m-hafnium oxide, pair made of hafnium-site indium and hafnium-site tin (InHf–SnHf) | r²SCAN | Eb (positive means attraction) for (In_{Hf}-Sn_{Hf}) (q = -1) from In_{Hf} (q = -1) + Sn_{Hf} (q = 0): 0.06 eV | Eb (positive means attraction) for (In_{Hf}-Sn_{Hf}) (q = -3) from In_{Hf} (q = -1) + Sn_{Hf} (q = -2): -0.22 eV